DFT results

Crystal  System  Theory  Remark  Thermochemical threshold energy at 0 K [eV]
gas-phase dissociative electron attachment e⁻ + WO(OMe)2 → WO(OMe) + OCH3⁻  -  B2GP-PLYP-D3(BJ)//ωB97X-D3(BJ)  not checked against measurements  3.60
gas-phase dissociative electron attachment e⁻ + SnMe2I → SnMe2 + I⁻  -  ωB97M-V//ωB97X-D3(BJ)  not checked against measurements  -1.17
Si(GeH3)Cl2⁻ formation by electron attachment to gas-phase Si(GeH3)Cl3 with loss of a neutral chlorine atom  -  CCSD(T)//ωB97X-D3(BJ)  not checked against measurements  2.03
the gas-phase ion-pair formation e⁻ + RuO(OH)2 → Ru(OH)2⁺ + O⁻ + e⁻  -  B2GP-PLYP-D3(BJ)//ωB97X-D3(BJ)  not checked against measurements; a ground state's spin is unsure  12.16
the gas-phase ion-pair formation e⁻ + ScBr2(NH2) → ScBr(NH2)⁺ + Br⁻ + e⁻  -  ωB97M-V//ωB97X-D3(BJ)  not checked against measurements  7.75
gas-phase ion-pair formation e⁻ + Me2NNH2 → (CH3)2NNH⁺ + H⁻ + e⁻  parent molecule: 1,1-dimethylhydrazine  B2GP-PLYP-D3(BJ)//ωB97X-D3(BJ)  not checked against measurements  9.28
gas-phase dissociative ionization e⁻ + AlCl(NMe2)2 → Al(NMe2)2 + Cl⁺ + 2 e⁻  -  ωB97M-V//ωB97X-D3(BJ)  not checked against measurements  18.36
electron-induced loss of a singly charged hydrogen cation from gas-phase AlH(NH2)2 leaving neutral Al(NH2)2 and 2 free electrons  -  r²SCAN-D4//ωB97X-D3(BJ)  not checked against measurements  17.15
electron-attachment-induced cleavage of vapor-phase GeHF into neutral GeF and the atomic hydrogen anion  -  CCSD(T)//ωB97X-D3(BJ)  not checked against measurements  2.12
the gas-phase dissociative electron attachment e⁻ + HNiPr2 → NHiPr + iPr⁻  parent molecule: diisopropylamine  ωB97M-V//ωB97X-D3(BJ)  not checked against measurements  3.70
reaction Ir(C2H4)(g) + e⁻ → Ir⁻(g) + C2H4⁺(g) + e⁻  -  r²SCAN-D4//ωB97X-D3(BJ)  not checked against measurements  10.79
gas-phase ion-pair formation e⁻ + RuCp(SiH3)(CO) → RuCp(CO)⁺ + SiH3⁻ + e⁻  -  ωB97M-V//ωB97X-D3(BJ)  not checked against measurements  8.41
reaction CoH(CO)3(g) + e⁻ → CoH(CO)2(g) + CO⁺(g) + 2e⁻  -  CCSD(T)//ωB97X-D3(BJ)  not checked against measurements; some of this molecule's thresholds have a large triples correction  15.90
gas-phase ion-pair formation e⁻ + InH(NMe2) → InH⁺ + NMe2⁻ + e⁻  -  B2GP-PLYP-D3(BJ)//ωB97X-D3(BJ)  not checked against measurements  8.60
the gas-phase ion-pair formation e⁻ + SnMe2F → SnMe2⁺ + F⁻ + e⁻  -  CCSD(T)//ωB97X-D3(BJ)  not checked against measurements  8.44
gas-phase ion-pair formation e⁻ + AlH(tBu) → Al(tBu)⁺ + H⁻ + e⁻  -  CCSD(T)//ωB97X-D3(BJ)  not checked against measurements  8.36
electron-impact fragmentation of TeO2(OH) gas into the cation TeO(OH)⁺ and the atomic anion O⁻  -  r²SCAN-D4//ωB97X-D3(BJ)  not checked against measurements  9.96
the gas-phase dissociative electron attachment e⁻ + HfCp(OMe)3 → HfCp(OMe)2⁻ + OCH3  -  ωB97M-V//ωB97X-D3(BJ)  not checked against measurements  4.86
electron-attachment-induced cleavage of vapor-phase TaCl4I into neutral TaCl4 and the atomic iodine anion  -  PBE0-D3(BJ)//ωB97X-D3(BJ)  not checked against measurements  -0.75
the gas-phase ion-pair formation e⁻ + LaCl3(SMe2) → LaCl3⁻ + Me2S⁺ + e⁻  -  r²SCAN-D4//ωB97X-D3(BJ)  not checked against measurements  7.95
the gas-phase dissociative ionization e⁻ + B(CF3) → B + CF3⁺ + 2 e⁻  -  B2GP-PLYP-D3(BJ)//ωB97X-D3(BJ)  not checked against measurements  12.29
electron-induced loss of a singly charged chlorine cation from gas-phase GaCl(NH2) leaving neutral Ga(NH2) and 2 free electrons  -  B2GP-PLYP-D3(BJ)//ωB97X-D3(BJ)  not checked against measurements  15.31
gas-phase ion-pair formation e⁻ + MoO2(NEt2) → MoO(NEt2)⁺ (rearranged) + O⁻ + e⁻  -  PBE0-D3(BJ)//ωB97X-D3(BJ)  not checked against measurements  11.74
gas-phase dissociative electron attachment e⁻ + Ni(OH)(acac) → Ni(acac) + OH⁻  acac: acetylacetonato  ωB97M-V//ωB97X-D3(BJ)  not checked against measurements  1.83